Computed values

a-Ta16.2Bi9.7Al3.9Nb2.6O67.5 / r2SCAN with HSE06's shift (remark: a learned potential made the glass) / calculated Tauc gap 4.27 eV / refractive index n at λ = 633 nm 2.125
amorphous Si65La35 oxide / r2SCAN with HSE06's shift (remark: a learned potential made the glass) / refractive index n at λ = 633 nm 1.712
a-Hf21Sc9.7Si6.9Al2.8O29.8N29.8 / r2SCAN with HSE06's shift (remark: a learned potential made the glass) / calculated Tauc gap 3.55 eV / refractive index n at λ = 633 nm 2.330
a-B26.5Li16.3Al3.7O53.5 / r2SCAN (remark: a learned potential made the glass) / low-frequency dielectric constant 5.68
a-Zr34La1.8O51.4N12.8 / r2SCAN (remark: a learned potential made the glass) / low-frequency dielectric constant 24.9
a-Hf20Si18.5O30.8N30.8 / r2SCAN+rVV10 (remark: a learned potential made the glass) / volumetric mass density 6.892 g/cm3 / E 165 GPa / average coordination number of the cations 5.06 / average bond length 1.977 Å / formation energy -2.34 eV atom⁻¹
a-Si33.1B3.7O46.1N17.1 / r2SCAN (remark: a learned potential made the glass) / low-frequency dielectric constant 4.43
amorphous silicon-tellurium (31 at.% Si and 69 at.% Te) / r2SCAN (remark: a learned potential made the glass) / low-frequency dielectric constant 10.8
amorphous germanium-arsenic-tellurium-selenium (18 at.% Ge, 27 at.% As, 39.6 at.% Te and 15.4 at.% Se) / r2SCAN+D3 (remark: a learned potential made the glass) / calculated band gap (tail states excluded) 1.17 eV
amorphous iron-aluminum-cobalt-boron alloy (45 at.% Fe, 20 at.% Al, 20 at.% Co and 15 at.% B) / r2SCAN (remark: a learned potential made the glass) / volumetric mass density 6.542 g/cm3 / ⟨CN⟩ 12.3 / average bond length 2.517 Å / formation energy -0.0608 eV atom⁻¹
a-Si18.7Al13.4Ca5.2O62.7 / r2SCAN with HSE06's shift (remark: a learned potential made the glass) / calculated Tauc gap 6.54 eV / refractive index n at λ = 633 nm 1.576
a-Si26.4Al10.3O53.9N9.5 / r2SCAN+rVV10 (remark: a learned potential made the glass) / volumetric mass density 2.554 g/cm3 / E 99.4 GPa / average coordination number of the cations 4.03 / average bond length 1.684 Å / formation energy -2.66 eV atom⁻¹
amorphous germanium-tellurium-sulfur (18 at.% Ge, 45.9 at.% Te and 36.1 at.% S) / HSE06 (remark: a learned potential made the glass) / calculated band gap (tail states excluded) 1.73 eV
a-Ti22.1Bi13.5O64.4 / r2SCAN+rVV10 (remark: a learned potential made the glass) / volumetric mass density 6.130 g/cm3 / E 87.3 GPa / average coordination number of the cations 5.65 / average bond length 2.103 Å / formation energy -2.65 eV atom⁻¹
amorphous As40S48Se12 / r2SCAN with HSE06's shift (remark: a learned potential made the glass) / refractive index n at λ = 1550 nm 2.507
Al-Si-O-N glass (cation ratio Al:Si = 70:30, N/(N+O) = 0.25) / r2SCAN with HSE06's shift (remark: a learned potential made the glass) / calculated Tauc gap 5.06 eV / refractive index n at λ = 633 nm 1.753
a-Ta16.9Pb10.2Ti6.8O66.1 / r2SCAN (remark: a learned potential made the glass) / low-frequency dielectric constant 22.3
amorphous Si52Al35Ca13 oxynitride with 50% N / r2SCAN with HSE06's shift (remark: a learned potential made the glass) / calculated Tauc gap 5.03 eV / refractive index n at λ = 633 nm 1.826
amorphous germanium-antimony-tellurium-selenium (21 at.% Ge, 15 at.% Sb, 45 at.% Te and 19 at.% Se) / r2SCAN+rVV10 (remark: a learned potential made the glass) / volumetric mass density 5.269 g/cm3 / E 20.5 GPa / ⟨CN⟩ 2.64 / average bond length 2.659 Å / formation energy -0.0359 eV atom⁻¹
amorphous silver-germanium-tellurium-selenium (10 at.% Ag, 26 at.% Ge, 27 at.% Te and 37 at.% Se) / r2SCAN+rVV10 (remark: a learned potential made the glass) / volumetric mass density 5.313 g/cm3 / E 25.4 GPa / ⟨CN⟩ 3.07 / average bond length 2.583 Å / formation energy -0.0726 eV atom⁻¹
amorphous antimony-tellurium-selenium (40 at.% Sb, 12 at.% Te and 48 at.% Se) / r2SCAN+rVV10 (remark: a learned potential made the glass) / volumetric mass density 5.347 g/cm3 / E 19.5 GPa / ⟨CN⟩ 2.61 / average bond length 2.704 Å / formation energy -0.157 eV atom⁻¹
amorphous germanium-silicon-antimony-sulfur (50 at.% Ge, 6 at.% Si, 14 at.% Sb and 30 at.% S) / r2SCAN+rVV10 (remark: a learned potential made the glass) / volumetric mass density 4.302 g/cm3 / E 46.8 GPa / ⟨CN⟩ 3.27 / average bond length 2.448 Å / formation energy -0.0815 eV atom⁻¹
amorphous Zn50Si25W20Ge5 oxide / r2SCAN (remark: a learned potential made the glass) / low-frequency dielectric constant 9.64
a-Si26.1B9.5Al5.8O25.2N33.4 / r2SCAN with HSE06's shift (remark: a learned potential made the glass) / calculated Tauc gap 4.93 eV / refractive index n at λ = 633 nm 1.778